* low-density a-SiO2, one H2O molecule, bottleneck geometry for a single cell: centre to nearest atom of the empty glass 3.12 Å, shortest guest–glass separation H···O 2.25 Å: r²SCAN on r²SCAN+rVV10 geometries (remark: not checked against measurements; the glass is a bond-switching model; a lower path may be missing) Ea for permeation (highest transition state on the easiest route through the glass vs. the free gas) -0.16 eV, ETS − E_min for diffusion (TS: highest point of the easiest path through the glass, min: lowest-energy site) 0.19 eV